DFT results

interstitial H at the Σ9 (221)[1-10] symmetric tilt grain boundary in diamond-cubic Si, charge -1, one solute atom per 1.33 nm²
functional: HSE06
remark: not checked against measurements; no finite-size charge correction; its zero is rough, as the thin grains aren't like the bulk
solute binding energy at the most stable site relative to an interstitial site in bulk Si, negative if bound: -0.22 eV